Ta3B4 (Immm) by PBEsol → density of states within about 0.4 eV of the Fermi energy 0.269 states/eV per atom
As2 Hf3 P2 Zr3 (Cm) by LDA (remark: doubtful: it includes the strain energy of another functional's geometry) → formation energy from the elements -0.96 eV/atom
Mg2SeTe (R-3m), (11-20) surface, 6.0 Å film by HSE06 → average nearest-neighbour interatomic distance 2.740 Å, vertical distance between the film's topmost and bottommost nuclei 4.318 Å, minimum atomic pair distance r_min 2.655 Å
Cd2 Cs1 Na1 Sb2 (C2/m) by PBEsol → mean atomic volume 31.5 Å³ per atom
Ca1 In2 Ir1 (Cmcm), (010) surface plane, film thickness 10.4 Å by HSE06 (remark: doubtful) → density of states within about 0.2 eV of the Fermi energy 0.328 states/eV per atom
D022 NbAl3, Mg_Al center (site 1 of 2), substitution level 1/27 by r2SCAN → cell length a 3.845 Å, unit-cell edge length c 8.592 Å, mean distance between the dopant and its 12 nearest neighbours 2.847 Å, lattice volume change on a per-atom basis 0.746 %
Mn2 Ni1 Pt6 (Fmmm), (010) surface plane, film thickness 11.3 Å by SOGGA (remark: not the ground state; doubtful: it includes the strain energy of another functional's geometry) → surface energy σ 2.09 J/m²
hexagonal LaH3O3, (0001) surface plane, film thickness 3.8 Å by PBEsol → computed E_gap 4.45 eV
LaCo2As2 (I4/mmm), (101) surface, 3.7 Å film by optB86b-vdW → density of states within about 0.2 eV of the Fermi energy 0.941 states/eV per atom, spin polarization near the Fermi level -66.25 %, maximum local spin moment 0.414 μ_B
RbBeF3 (P212121), (001) surface, 18.8 Å film by HSE06 → surface energy σ 0.14 J/m²
Co2 Si2 Zr1 (I4/mmm), Hf_Co center, substitution level 1/10 by r2SCAN+rVV10 → density of states within about 0.4 eV of the Fermi energy 0.501 states/eV per atom
O8 Pd3 Zn2 (C2/m), (110) surface plane, film thickness 10.0 Å by HSE06 → surface energy σ 1.30 J/m²
Cu2 Mn1 Pt1 (I4/mmm), Ga_Cu center, 25% Ga substitution by HSE06 → density of states within about 0.4 eV of the Fermi energy 0.229 states/eV per atom, spin polarization near the Fermi level -2.57 %, total magnetic moment per cell 8.768 μ_B, maximum local spin moment 4.317 μ_B
Nb4VC2N3 (Amm2), neutral V vacancy, 50-atom cell, from the pure elements by SevenNet-l3i5 (machine-learned potential) → E_form 4.05 eV
Al1 Ga2 N2 P1 (C2) by HSE06 → computed E_gap 0.74 eV
cubic Na2WO4 by vdW-DF2 → computed maximum bandgap in the neighbourhood of the Fermi energy 5.038 eV, computed E_LUMO − E_HOMO 5.038 eV
Al4 Ga2 N3 P3 (P3m1), neutral Vac_Ga center (3-fold site), 48-atom simulation cell, with respect to the elemental phases by PBEsol+D3(BJ) (remark: doubtful: it includes the strain energy of another functional's geometry) → E_form 4.81 eV
Au1 Ba2 Sr1 (P4/mmm) by AM05 → density of states within about 0.4 eV of the Fermi energy 1.061 states/eV per atom
Cd1 Mg1 S1 Se1 (Pm), Br_S center (next to 3 Cd and 1 Mg), substitution level 1/8 by optB88-vdW → computed maximum bandgap in the neighbourhood of the Fermi energy 1.382 eV, computed E_LUMO − E_HOMO 0.000 eV
Ni2 Rh1 Sc3 (P4/mmm), (101) surface plane, film thickness 9.0 Å by PBEsol (remark: doubtful) → density of states within about 0.2 eV of the Fermi energy 0.669 states/eV per atom
LaCu4Al (Cmmm) by PBEsol → mean atomic volume 15.9 Å³ per atom
I1 O4 Tl1 (I4_1/a), (100) surface plane, film thickness 8.8 Å by r2SCAN → conduction band minimum below the vacuum level 4.96 eV
S1 Se7 V4 (P3m1) by rVV10 → magnetization M 0.32 μB/atom
Al3 Hf1 Ni4 (P4/mmm) by r2SCAN → cell length a 4.162 Å, unit-cell edge length c 5.940 Å